* N2 on NaF(001) at +2% strain: VASP (PBE-D3) EB 0.0852 eV
* 3-fold VO beside both dopants in (Sn, Sr) co-doped HfO₂ (3 nm) on SiO₂ (2.6 nm): HSE06 hybrid DFT EB 2.71 eV
* CH4 on Ca in MgO(001) at −2% strain: CCSD(T) embedded in MP2 and periodic PBE-D3 EB 0.178 eV
* H₂O on the +0.5%-strained MgO(001) surface: CCSD(T) embedded in MP2 and periodic PBE-D3 EB 0.583 eV